{"formula": "BHCl(a) → BCl(a) + H(a) on the Mo(321) facet", "xc": "rev-vdW-DF2", "B-H distance in the transition state (breaking bond) [Å]": 1.97, "magnitude of the transition state's imaginary frequency (rigid slab) [cm-1]": 608, "net Bader charge on the adsorbate in the transition state [e]": -1.05, "zero-point correction to the forward barrier [eV]": -0.08}
{"formula": "decomposition of adsorbed BH2N(C(CH3)(NCH3))(CH3) to adsorbed BHN(C(CH3)(NCH3))(CH3) and adsorbed H over Co(0001)", "xc": "rev-vdW-DF2", "B-H distance in the transition state (breaking bond) [Å]": 1.86, "magnitude of the transition state's imaginary frequency (rigid slab) [cm-1]": 657, "net Bader charge on the adsorbate in the transition state [e]": -0.68, "zero-point correction to the forward barrier [eV]": -0.14}
{"formula": "the reaction BH2OC(CH3)(CHC(CH3)(O))* → BHOC(CH3)(CHC(CH3)(O))* + H* on Ru(10-11)", "xc": "rev-vdW-DF2", "remark": "further bonds break past the saddle", "B-H distance in the transition state (breaking bond) [Å]": 1.70, "magnitude of the transition state's imaginary frequency (rigid slab) [cm-1]": 248, "net Bader charge on the adsorbate in the transition state [e]": -0.83, "zero-point correction to the forward barrier [eV]": -0.06}
{"formula": "the reaction BHCl* → BCl* + H* on W(110)", "xc": "rev-vdW-DF2", "B-H distance in the transition state (breaking bond) [Å]": 1.68, "magnitude of the transition state's imaginary frequency (rigid slab) [cm-1]": 544, "net Bader charge on the adsorbate in the transition state [e]": -0.84, "zero-point correction to the forward barrier [eV]": -0.08}